Simulation summary

## GaV (space group Cmcm), under biaxial strain of -1.5% in the (001) plane
DFT (LDA) results
calculated band gap Eg: 0.00 eV
measured: unstrained GaV (phase not stated): band gap 0 eV (a metal, no gap)

## ordered W₀.₆₂₅Mo₀.₃₇₅ (space group P4/mmm)
hybrid DFT (HSE06) results
density of electronic states g(E) within roughly 0.2 eV on either side of the Fermi level: 0.382 states/eV per atom

## CuNiO2 (space group C2/m), +1% biaxial strain in the (001) plane
DFT (r2SCAN) results
remark: doubtful
wavenumber of the lowest-lying optical phonon at the Brillouin zone centre (negative if imaginary): 147.7 cm-1

## MgHg4O5 (space group I4/m), on the lattice of MgCd4O5
hybrid DFT (HSE06) results
calculated band gap Eg: 0.00 eV

## ordered ZnSe₀.₄S₀.₄Te₀.₂ (space group Imm2)
Stillinger-Weber (force field) results
vt (polycrystal): 2.606 km/s
elastic Debye temperature θD: 306.2 K

## LuNbO4 (space group C2/m)
hybrid DFT (HSE06) results
calculated min. direct gap: 5.345 eV

## ZrMg₂N₂ (space group P-3m1), uniaxial [0001] strain of -3%
DFT (PBEsol) results
wavenumber of the lowest-lying optical phonon at the Brillouin zone centre (negative if imaginary): 181.6 cm-1

## BiLiSSe (space group R3m)
DFT (LDA) results
remark: doubtful: it includes the strain energy of another functional's geometry
formation energy per atom: -0.78 eV per atom

## IrLaCa (space group I4mm)
DFT (PBEsol) results
calculated band gap Eg: 0.00 eV

## AlZnCuSe₃ (space group Cm)
DFT (LDA) results
formation energy per atom: -0.63 eV per atom

## MgCdO2 (space group R-3m), +2% biaxial strain in the (0001) plane
rev-vdW-DF2 results
E_strained − E_unstrained: 7.004 meV/atom
mean biaxial stress (tension positive): 4.986 GPa

## SrAs2O6 (space group C2/m)
DFT (r2SCAN) results
formation energy per atom: -1.76 eV per atom

## C15 Cr₂Nb, uniaxial [001] strain of -1.6%
DFT (PBEsol) results
calculated band gap Eg: 0.00 eV

## YAsS2 (space group Cm)
DFT (r2SCAN) results
CBM effective mass: 0.42 m₀

## YZr2 (space group R-3m)
HISS+SOC results
density of electronic states g(E) within roughly 0.2 eV on either side of the Fermi level: 0.749 states/eV per atom
average Fermi velocity: 3.477 10⁵ m/s

## Ti2AlN (space group P63/mmc), -1% uniaxial strain along [1-100]
DFT (r2SCAN) results
density of electronic states g(E) within roughly 0.2 eV on either side of the Fermi level: 0.451 states/eV per atom
E_strained − E_unstrained: 1.249 meV/atom
uniaxial tensile stress (negative in compression): -3.085 GPa